Calculated properties

Ti2NbO6 (space group P-3m1)
functional: r²SCAN+D3(BJ)-ATM
remark: doubtful: it includes the strain energy of another functional's geometry
formation energy from the elements: -2.9 eV per atom

Zn6SeTe5 (space group P3m1)
functional: DFT (PBEsol)
V/N: 27 Å³/atom

GaBi2ScO6 (space group R-3), -3% biaxial strain in the (0001) plane, other dimensions held
functional: rev-vdW-DF2
calculated Eg (direct): 2.523 eV

CoCu3 (space group P-6m2)
functional: EAM (force field)
C44: 37.46 GPa
Poisson's ratio (Voigt–Reuss–Hill average): 0.334
vL (polycrystal): 4.865 km s⁻¹
speed of sound (shear waves, polycrystal): 2.429 km s⁻¹
Debye temperature (elastic): 356.9 K

ZrTaNbN3 (space group Imm2), -1.2% biaxial strain in the (001) plane
functional: PET-OMAD-S (machine-learned potential)
energy relative to the unstrained structure: 4.781 meV per atom
⟨σ∥⟩ (tension positive): -5.959 GPa

hexagonal LaCl3 (space group P63/m)
functional: DFT (PBEsol)
V/N: 26 Å³/atom

Bi3Ba4KO (space group I4/mcm)
functional: HSEsol
calculated Eg (direct): 1.307 eV

Pd4Pt (space group R-3m)
functional: DFT (PBEsol)
D(E) averaged from about 0.2 eV below to about 0.2 eV above EF: 1.999 states/eV per atom